| formula | space group | functional | net magnetization [μ_B/atom] |
|---|---|---|---|
| tetragonal ordered Mg0.5Hg0.5Te | No. 122 | r²SCAN+rVV10 | 0.00 |
| monoclinic Cu2Ba2Se3 | No. 11 | r2SCAN | 0.00 |
| cubic SnV6Sb | No. 200 | r2SCAN | 0.00 |
| hexagonal Cu4Ca5S7 | No. 194 | r2SCAN | 0.00 |
| monoclinic Fe10Mn4O21 | No. 15 | r²SCAN+U | 0.00 |
| monoclinic In2SiTe5 | No. 9 | r²SCAN+rVV10 | 0.00 |
| tetragonal Fe2LuGe2 | No. 139 | r2SCAN | 1.05 |
| Mn(SO4)F | P-1 | r²SCAN+U | 0.57 |